Compound & Symmetry & Method & Result \\
\hline
LiLa(CN$_{2}$)$_{2}$ & C2/c, no. 15 & r2SCAN & density 3.77 g/cm³; energy above competing phases 26 meV/atom; cohesive energy 5.84 eV/atom \\
Cs2AgPS4 & I-4 & r2SCAN+rVV10 & volume 28.7 Å³/atom \\
NaHfTaWO8 & I-4 & HSE06 & computed band gap 4.92 eV \\
Dy$_{2}$SiTe & R3m, no. 160 & PBEsol & volume 26.0 Å³/atom \\
Cu$_{2}$MgMn$_{3}$O$_{8}$ & R$\bar{3}$m, no. 166 & r2SCAN+rVV10 & density 5.30 g/cm³; cohesive energy 5.00 eV/atom \\
Na$_{3}$Hg & Fm$\bar{3}$m, no. 225 & r2SCAN & volume 27.7 Å³/atom \\
BiGaSe$_{2}$ & R$\bar{3}$m, no. 166 & r2SCAN+rVV10 & volume 25.8 Å³/atom \\
NbCo$_{2}$IrH & P4$_{2}$/mmc, no. 131 & r2SCAN & largest atomic moment 0.74 μB; magnetisation 0.21 T; size of the spin polarisation at Fermi level 58 %; lead of parallel spins over the best other order 19.6 meV per magnetic atom \\
Na$_{3}$(CO$_{3}$)F & R32, no. 155 & DD-r2SCANH & computed band gap 8.62 eV \\
NaF$_{2}$ & Immm, no. 71 & r2SCAN+rVV10 & formation energy -1.95 eV/atom \\
pyrite-type zinc disulfide & - & PBE & volume 18.0 Å³/atom \\
Nb$_{2}$Ni$_{3}$Ga & P6$_{3}$/mmc, no. 194 & PBE & formation energy -0.31 eV/atom \\